DFT results

Crystal  Case  Theory  Remark  Result
HfCl4/AlN(10-10)-(NH2,H) with one NH2 on every top Al and one H on every top N  associative (non-dissociative) adsorption at 1.08 nm⁻²  HSE06-D3//r2SCAN+rVV10  not checked against measurements  adsorption energy (negative if bound) -2.46 eV
SiH(ads) → H(ads) + Si(ads) on NiSi(111) (Ni/Si termination)  -  optB88-vdW//rev-vdW-DF2  the same calculation in rev-vdW-DF2 missed its lab check  activation barrier from the adsorbed reactant 0.62 eV
sapphire (aluminum oxide)  Ge_Al center, charge 0, spin 1/2, about C3 symmetry, nucleus: Al with 6 O at 1.84 to 1.99 Å, 3.46 Å from the atom with the most spin, mean of 3 alike  PBEsol on HSE06 geometries  this charge is never the stable one  quadrupole coupling eQVzz/h of ²⁷Al -3.07 MHz; net spin on the atom (in its Voronoi cell) 0.002 electrons
anatase (titanium dioxide)  N_i center  r2SCAN meta-GGA  the spin is unsure; a lower state may be missing  unpaired electrons (charge +5) 0.0; unpaired electrons (charge +3) 0.0; unpaired electrons (charge +2) 1; unpaired electrons (charge +1) 0.0; unpaired electrons (charge -1) 0.0
rhombohedral InGaZnO4 (R3m) with Ti substituting for 11.1% of the In (1.4×10²¹ dopants per cm³)  Ga/Zn layer-ordered crystal, periodic neutral dopants, pristine r2SCAN cell, no SOC  HSE06 on r2SCAN geometries  not checked against measurements; one dopant per cell can't show mixed charge states  number of free carriers per dopant in the host's bands 0.00
In-doped zinc-blende AlN (25% of cations replaced)  unstressed, disorder represented by a single Al36In12N48 quasirandom cell  r2SCAN+rVV10  -  effective coordination number of Al 4.0; mean bond length of Al 1.904 Å; effective coordination number of In 4.0; mean bond length of In 2.124 Å; effective coordination number of N 3.7; mean bond length of N 1.933 Å
the reaction NH2* + O* → NH* + OH* on Si-terminated CoSi2(111)  -  rev-vdW-DF2  this method missed its lab check; a lower minimum lies just before the saddle; the top lies below the separated reactants or products  activation barrier from the separately adsorbed reactants 0.43 eV
F atom loss from gas-phase SnF3Br⁻ to give SnF2Br⁻  -  ωB97M-V//ωB97X-D3(BJ)  not checked against measurements  dissociation energy at 0 K 3.03 eV
the reaction CH3NH* → CH3* + NH* on Al-terminated Al3Ta(110)  -  rev-vdW-DF2  not checked against measurements  reaction energy (each species adsorbed separately) -0.28 eV
O_i in low-density a-InGaZnO4 (ρ = 4.75 g/cm³)  site with a peroxo bridge for q = 0, linking two Ga (1.90, 1.95 Å) on one O to Zn (2.07 Å) and In (2.33 Å) on the other  DD-PBE0  a learned potential made the glass; not checked against measurements, and a related check on crystals missed; a single hole may be bound too weakly; one site in one model  transition level below conduction band (0/-1) 1.57 eV; transition level below conduction band (-1/-2) 1.82 eV; transition level above valence band (0/-1) 2.70 eV; transition level above valence band (-1/-2) 2.45 eV
H-covered Ru(0001) (θ = 1 ML, fcc sites)  N atom (bonded to 2 H and N) of intact adsorbed N2H4, surface coverage 0.99 nm⁻²  PBEsol ΔSCF on r2SCAN+rVV10 geometries  not checked against measurements  core-level N 1s binding-energy shift (relative to N bonded to 2 H and N in gaseous N2H4, after adding the adsorbate-free surface's work function) -1.22 eV
reaction Si(CH3)3(N(CH3)2)* → Si(CH3)2(N(CH3)2)* + CH3* on Mo(110)  -  harmonic transition-state theory on optB88-vdW//rev-vdW-DF2  the same calculation in rev-vdW-DF2 missed its lab check on barriers  log10 of the forward rate constant in s⁻¹ (200 °C) 5.2; log10 of the forward rate constant in s⁻¹ (300 °C) 6.3; log10 of the forward rate constant in s⁻¹ (400 °C) 7.0; log10 of the backward rate constant in s⁻¹ (300 °C, per site at unit coverages) -3.6; log10 of the reaction probability per collision from the gas (300 °C) -2.0
the gas-phase dissociative ionization e⁻ + W(iPr)F5 → WF5 + iPr⁺ + 2 e⁻  -  PBE0-D3(BJ)//ωB97X-D3(BJ)  not checked against measurements  thermochemical threshold energy at 0 K 9.18 eV
H-transfer step from adsorbed SiH2CH3 to the W(110) surface, SiH2CH3* → SiHCH3* + H*  -  RPBE//rev-vdW-DF2  not checked against measurements  reaction energy (each species adsorbed separately) -0.38 eV
gas-phase ion-pair formation e⁻ + BMe → B⁺ + CH3⁻ + e⁻  -  PBE0-D3(BJ)//ωB97X-D3(BJ)  not checked against measurements  thermochemical threshold energy at 0 K 12.63 eV
HCHO adsorbed on Ir(111), with a quarter layer of O in fcc hollows (2×2)  coverage 0.98 per nm², reacted: split into CHO (on Ir and O) and H (on Ir), 1 C-H bond opened  r2SCAN+rVV10  not checked against measurements; other products may be lower  reactive adsorption energy from the gas (negative if exothermic) -2.46 eV